First-principles data

α-Al2O3 [R-3c], Ca on Al's site next to interstitial Cu, charge +2, spin 1, about C1 symmetry, nucleus: O with 1 Cu at 1.87 Å, 3 Al at 1.88 to 2.10 Å and 1 Ca at 2.33 Å, 1.87 Å from the atom with the most spin
functional: PBEsol on HSE06 geometries
¹⁷O isotropic hyperfine coupling constant: -14.2 MHz
electron–nuclear dipolar coupling constant T for ¹⁷O (A∥ = A_iso + 2T): -17.1 MHz
¹⁷O quadrupole coupling constant: -3.74 MHz
site spin magnetisation (Voronoi-cell integration): 0.196 electrons

monoclinic ZrO2 [P21/c], Ga on Zr's site next to Ta on Zr's site, charge -1, spin 1/2, about C1 symmetry, nucleus: O with 1 Ga at 2.07 Å, 2 Zr at 2.17 to 2.42 Å and 1 Ta at 2.22 Å, 2.22 Å from the atom with the most spin
functional: r²SCAN on HSE06 geometries
remark: in a test radical the isotropic part was over 25% off the all-electron value
¹⁷O isotropic hyperfine coupling constant: -3.25 MHz
electron–nuclear dipolar coupling constant T for ¹⁷O (A∥ = A_iso + 2T): -2.96 MHz

monoclinic HfO2, complex formed by a H interstitial and Y at the Hf position, charge +1, spin 1/2, about C1 symmetry, nucleus: O with 3 Hf at 2.04 to 2.16 Å, 2.71 Å from the atom with the most spin
functional: PBEsol on HSE06 geometries
¹⁷O isotropic hyperfine coupling constant: -7.71 MHz
electron–nuclear dipolar coupling constant T for ¹⁷O (A∥ = A_iso + 2T): -16.1 MHz
¹⁷O quadrupole coupling constant: -1.48 MHz
site spin magnetisation (Voronoi-cell integration): 0.103 electrons

rutile GeO2 [P42/mnm], Al on Ge's site next to Si on Ge's site, charge 0, spin 1/2, about Cs symmetry, nucleus: O with 1 Si at 1.94 Å, 1 Al at 2.01 Å and 1 Ge at 2.02 Å, with the most spin
functional: DD-PBE0 on HSE06 geometries
¹⁷O isotropic hyperfine coupling constant: -56.1 MHz
electron–nuclear dipolar coupling constant T for ¹⁷O (A∥ = A_iso + 2T): -123 MHz
¹⁷O quadrupole coupling constant: -11.4 MHz
site spin magnetisation (Voronoi-cell integration): 0.802 electrons

quartz (SiO2) [P3_221, No. 154], Os at the Si position, charge -1, spin 3/2, about C2 symmetry, nucleus: O with 2 Si at 1.60 to 1.62 Å, 4.36 Å from the atom with the most spin, mean of 2 alike
functional: HSE06
¹⁷O isotropic hyperfine coupling constant: -0.43 MHz
electron–nuclear dipolar coupling constant T for ¹⁷O (A∥ = A_iso + 2T): -0.15 MHz
¹⁷O quadrupole coupling constant: -4.98 MHz
ηQ: 0.39
site spin magnetisation (Voronoi-cell integration): 0.002 electrons

β-Ga2O3 [C2/m, No. 12], Be at the Ga position, charge 0, spin 1/2, on the Ga site with 4 O at a mean 1.84 Å, about Cs symmetry, nucleus: O with 1 Be at 1.98 Å and 2 Ga at 2.09 Å, with the most spin
functional: HSE06
¹⁷O isotropic hyperfine coupling constant: -51.6 MHz
electron–nuclear dipolar coupling constant T for ¹⁷O (A∥ = A_iso + 2T): -134 MHz
¹⁷O quadrupole coupling constant: -14.2 MHz
ηQ: 0.03
site spin magnetisation (Voronoi-cell integration): 0.919 electrons
site-projected net spin of s character (PAW sphere): 0.013 electrons

ordered Hf0.5Zr0.5O2 [Pc, No. 7], Pt at the Hf position, polar orthorhombic phase, Hf and Zr in alternate (001) planes, charge +1, spin 1/2, about C1 symmetry, nucleus: O with 2 Zr at 2.05 to 2.15 Å and 1 Hf at 2.14 Å, 2.9 Å from the atom with the most spin
functional: DD-PBE0 on HSE06 geometries
¹⁷O isotropic hyperfine coupling constant: -2.51 MHz
electron–nuclear dipolar coupling constant T for ¹⁷O (A∥ = A_iso + 2T): -2.30 MHz
¹⁷O quadrupole coupling constant: 2.16 MHz
site spin magnetisation (Voronoi-cell integration): 0.012 electrons